First-principles data

[HSE06 at r²SCAN's lattice] corundum (alumina), Al-site Ge paired with O-site C (Ge_Al–C_O), q = 0, point group C1: bond length C-Ge (at the defect) = 1.829 Å